Computed values

| Formula | Space group | System | Method | Remark | Result |
|---|---|---|---|---|---|
| TaNb2N3 | P31m | on the lattice of TaW2N3 | vdW-DF2 | - | N(E) within ~0.4 eV of EF 0.382 states/eV per atom |
| C1 Ti2 | P-3m1, no. 164 | - | HSE06 | - | N(E) within ~0.4 eV of EF 0.514 states/eV per atom |
| Ag1 Au1 Zr10 | C2/m, no. 12 | - | PBEsol | - | N(E) within ~0.4 eV of EF 1.296 states/eV per atom; Voigt–Reuss–Hill shear modulus 27.02 GPa; E_VRH 74.67 GPa; Poisson's ratio (Voigt–Reuss–Hill average) 0.382; polycrystalline longitudinal sound velocity 4.197 km/s; shear sound speed (polycrystalline) 1.835 km/s |
| S8 Ta1 V2 W1 | Pmm2, no. 25 | under biaxial strain of +1.6% in the (010) plane | HSE06+D3(BJ) | - | N(E) within ~0.4 eV of EF 0.104 states/eV per atom; spin polarization near EF -4.24 %; highest spin moment of any atom 1.419 μ_B; ΔE vs. the undeformed cell 7.206 meV per atom; average in-plane normal stress (+ tensile, − compressive) 4.114 GPa |
| Fe4 Ge3 Si1 | Im-3m, no. 229 | - | TPSS | doubtful | N(E) within ~0.4 eV of EF 0.533 states/eV per atom |
| Ga3 Hf1 Rh6 Zr2 | Immm, no. 71 | at a pressure of 7.5 GPa | r2SCAN | - | N(E) within ~0.4 eV of EF 0.278 states/eV per atom |
| Cr2 V3 W7 | Immm, no. 71 | under biaxial strain of +3.6% in the (100) plane | r2SCAN+SOC | - | N(E) within ~0.4 eV of EF 0.525 states/eV per atom |
| YRhPb | P4/nmm | - | HSE06 | - | N(E) within ~0.4 eV of EF 0.423 states/eV per atom; highest phonon frequency at q = 0 for the cell used in the calculation 174.7 cm-1 |
| Mn7S3Te4 | Imm2 | - | PBEsol | not the ground state | N(E) within ~0.4 eV of EF 0.645 states/eV per atom; spin polarization near EF -39.17 %; Voigt–Reuss–Hill shear modulus 11.67 GPa; E_VRH 31.22 GPa; highest spin moment of any atom 4.301 μ_B; Poisson's ratio (Voigt–Reuss–Hill average) 0.338 |
| Ba2 Hf1 P4 Rh2 Ti1 | C222, no. 21 | - | PBEsol | - | N(E) within ~0.4 eV of EF 0.442 states/eV per atom; Voigt–Reuss–Hill shear modulus 33.78 GPa; E_VRH 88.91 GPa; highest phonon frequency at q = 0 for the cell used in the calculation 369.7 cm-1; energy of mixing ΔE_mix (reference states: BaTiRhP2 and BaHfRhP2, both in space group I-4m2) 5.683 meV per atom; Poisson's ratio (Voigt–Reuss–Hill average) 0.316 |
| Bi1 In1 | P4/nmm, no. 129 | - | PBEsol | - | N(E) within ~0.4 eV of EF 0.353 states/eV per atom |
| Au5 V1 | P2/m, no. 10 | - | optB88-vdW | - | N(E) within ~0.4 eV of EF 0.645 states/eV per atom; highest spin moment of any atom 2.644 μ_B |